Simulation summary

With PBE, we obtain for BiVS₄ (P6̄m2, no. 187) (spins alternating (0001) planes) a DOS within ~0.4 eV of EF of 0.766 states/eV per atom and a largest local magnetic moment (spin contribution) of 0.000 Bohr magnetons.
With PBE, we obtain for K2Sr8Si3S5 (Fmm2) (at 1.5 GPa) (remark: doubtful: the average over energy may be far from the value at the Fermi level itself, and can even change the other way) a DOS within ~0.4 eV of EF of 0.466 states/eV per atom.
Calculations on HfZrTiN₃ (C2/m, no. 12) (+1% biaxial strain in the (001) plane, other dimensions held) with r²SCAN yield a DOS within ~0.4 eV of EF of 0.313 states/eV per atom, an energy relative to the unstrained structure of 4.064 meV atom⁻¹ and an avg. in-plane stress (+ = tension) of 6.054 GPa.
With PBE+D3(BJ), we obtain for SnTi2MoS8 (P3m1) (on the lattice of SnHf2MoS8) a DOS within ~0.4 eV of EF of 0.346 states/eV per atom.
With PBE, we obtain for NiCu3Al8 (C2) a DOS within ~0.4 eV of EF of 0.370 states/eV per atom.
With PBE, we obtain for Sc₅Al₂Sb₇ (C2/m, no. 12) a DOS within ~0.4 eV of EF of 0.366 states/eV per atom.
Calculations on Ti3Ta3C4Si2 (P3m1) (+3% biaxial strain in the (10-10) plane) with AM05 yield a DOS within ~0.4 eV of EF of 0.377 states/eV per atom.
Calculations on In₃Ag₅O₄ (C2/m, no. 12) with PBE yield a DOS within ~0.4 eV of EF of 0.112 states/eV per atom.
Calculations on TaW₂MoS₈ (Pmm2, no. 25) (+2.4% uniaxial strain along [100]) with PBE+D3(BJ) yield a DOS within ~0.4 eV of EF of 0.218 states/eV per atom, an energy relative to the unstrained structure of 6.398 meV atom⁻¹ and a uniaxial stress σ (positive in tension) of 4.850 GPa.
With PBEsol, we obtain for InGa₅N₄As₂ (Cm, no. 8) (-3% uniaxial strain along [010]) a DOS within ~0.4 eV of EF of 0.086 states/eV per atom, an energy relative to the unstrained structure of 7.143 meV atom⁻¹ and a uniaxial stress σ (positive in tension) of -4.778 GPa.
Calculations on Pb₈C₇Ge (P3m1, no. 156) (at 6 GPa) with LDA yield a DOS within ~0.4 eV of EF of 0.205 states/eV per atom.
Calculations on Ni₃O₄ (I4₁/amd, no. 141) (on the lattice of Mn3O4) with LDA (remark: doubtful: it relaxed to a cell whose proportions differ from the given one's by over 8%) yield a DOS within ~0.4 eV of EF of 0.655 states/eV per atom, a spin polarization around the Fermi energy of -40.03 % and a largest local magnetic moment (spin contribution) of 0.801 Bohr magnetons.
Calculations on Ta₂NbN₃ (Imm2, no. 44) (+2.4% biaxial strain in the (001) plane) with PBEsol yield a DOS within ~0.4 eV of EF of 0.134 states/eV per atom, an energy relative to the unstrained structure of 24.20 meV atom⁻¹ and an avg. in-plane stress (+ = tension) of 14.00 GPa.
With PBEsol, we obtain for W₃Mo₂Si₁₀ (Fmmm, no. 69) a DOS within ~0.4 eV of EF of 0.123 states/eV per atom.
Calculations on Al6N5P (P3m1) (on the lattice of Ga6N5P) with PBEsol yield a DOS within ~0.4 eV of EF of 0.087 states/eV per atom.
Calculations on YScTi₂O₆ (P2₁/c, no. 14) with PBE yield a DOS within ~0.4 eV of EF of 0.368 states/eV per atom, a spin polarization around the Fermi energy of 76.63 % and a largest local magnetic moment (spin contribution) of 0.975 Bohr magnetons.
Calculations on W₂TiIrO₈ (Cmm2, no. 35) with AM05 yield a DOS within ~0.4 eV of EF of 0.353 states/eV per atom.
Calculations on WReS₄ (Pm, no. 6) with optB88-vdW yield a DOS within ~0.4 eV of EF of 0.284 states/eV per atom.
With PBEsol, we obtain for HfNbSi₂O₈ (P2, no. 3) (-3.6% uniaxial strain along [100]) (remark: doubtful: the average over energy may be far from the value at the Fermi level itself, and can even change the other way) a DOS within ~0.4 eV of EF of 0.304 states/eV per atom.
Calculations on TiAl₃C₃ (P6₃/mmc, no. 194) with optB88-vdW yield a DOS within ~0.4 eV of EF of 0.234 states/eV per atom.
Calculations on Ti₃AlB₂ (P6₃/mmc, no. 194) with r²SCAN yield a DOS within ~0.4 eV of EF of 0.594 states/eV per atom.
Calculations on Ta4FeS8 (F-43m) with WC yield a DOS within ~0.4 eV of EF of 0.609 states/eV per atom, a spin polarization around the Fermi energy of -51.38 % and a largest local magnetic moment (spin contribution) of 3.336 Bohr magnetons.
With r²SCAN, we obtain for Ta₅Nb₃C₈ (R3̄m, no. 166) a DOS within ~0.4 eV of EF of 0.323 states/eV per atom.
Calculations on WV₆N₇ (R3̄, no. 148) with rev-vdW-DF2 yield a DOS within ~0.4 eV of EF of 0.704 states/eV per atom.